compound	symmetry	method	density of states within about 0.2 eV of the Fermi level [states/eV per atom]
YAuZn4	P6/mmm	r²SCAN+rVV10	0.356